Calculated properties

When Cs5CuO2Te (space group P4/mmm) is calculated with PBEsol, the bulk modulus K is 20 GPa.
When TiPt₃S₆Te₂ (space group P3m1) is calculated with rVV10, the magnetic moment per atom is 0.03 μ_B/atom.